Calculated properties

α-cristobalite SiO2(101) with 4.9 single silanols per nm², band of the O-H stretch of hydrogen-bonded OH bonded to Si (one mode per cell) at the reacting site after the step Hf-O-H* + Ti(OMe)4 → Hf-O-Ti(OMe)3* + MeOH (earlier: HfCl4 binds at O-H and loses Cl as HCl, then H2O replaces the grafted group's Cl with OH, releasing HCl (three times)), 1.6 nm² cell
functional: r²SCAN+rVV10
remark: the product may have lower forms
avg. bond length (stretching bonds): 0.996 Å
bond-parallel Cartesian force constant k∥ between the two bonded atoms: 34.3 eV/Å²
H-bond contact distance between H and O: 1.64 Å

hydroxylated (001) surface of monoclinic HfO₂ with 7.6 bridging OH groups per nm², band of the Mo-O stretch of O bonded to Mo (one mode per cell) at the reacting site before the step O-H* + O-MoO2Cl* → (O)2MoO2* + HCl (earlier: MoO2Cl2 binds at O-H and loses Cl as HCl), cell area 1.1 nm²
functional: r²SCAN+rVV10
avg. bond length (stretching bonds): 1.689 Å
bond-parallel Cartesian force constant k∥ between the two bonded atoms: 47.0 eV/Å²

amorphous InGaZnO₄ surface with 6.9 OH groups per nm², band of the O-H stretch of weakly hydrogen-bonded OH bonded to two Zn (the lower in wavenumber of 2 such; one mode per cell) at the reacting site before the step O-MoO2Cl* + H2O → O-MoO2(OH)* + HCl (earlier: MoO2Cl2 binds at O-H and loses Cl as HCl), cell area 1.2 nm²
functional: PBEsol
remark: one small patch, and a learned potential made the glass
avg. bond length (stretching bonds): 1.002 Å

otherwise H-covered Si(110), band of the Si-H stretch of SiH bonded to three Si (2 modes per cell) beside the reacting site before the step PH3(g) → PH2* + H* (at two bonded surface atoms (bare Si and bare Si)), 1.3 nm² cell
functional: r²SCAN+rVV10
avg. bond length (stretching bonds): 1.496 Å
bond-parallel Cartesian force constant k∥ between the two bonded atoms: 15.7 eV/Å²